Calculated properties

Crystal; Space group; Functional; Result
NiAgCu3; Imm2; DFT (r2SCAN); longest distance from Ag to its first shell of neighbours 2.873 Å
Na2N3I; P4/mbm; DFT (r2SCAN); calculated smallest direct gap 3.950 eV